At the MACE-MPA-0 (machine-learned potential) level, CoNi (Fd-3m) shows a ΔE relative to the R-3m configuration of -1.207 meV atom⁻¹.